1. Zn4SeSTe2 (Fmm2): r²SCAN volume 24.7 Å³ per atom
2. hexagonal AlAgO₂ (No. 194), +2.4% biaxial strain parallel to (112̄0): HSE06 calculated smallest direct gap 3.666 eV, median energy of the optical transitions 6.613 eV, energy relative to the unstrained cell 15.58 meV/atom, mean in-plane stress, positive in tension 9.271 GPa
3. CrBiO3 (Pm-3m): WC (remark: not the ground state) net magnetic moment 0.58 μB per atom [lab value: CrBiO3 (C2/c): saturation moment per atom 0.01 μB (in a saturating field, approximate weak net moment of antiferromagnet, below 120 K)]
4. orthorhombic Ni₇CoB₄ (No. 35): r²SCAN density of states within about 0.4 eV of the Fermi level 0.639 states/eV per atom, spin polarisation near the Fermi level -15.10 %, shear modulus (Hill average) 115.1 GPa, Young's modulus (Hill average) 303.0 GPa, largest spin moment on one atom 1.348 μB, Poisson's ratio (Hill average) 0.316